Calculated properties

1. Ti2RuMo (P4/mmm): r2SCAN B0 204 GPa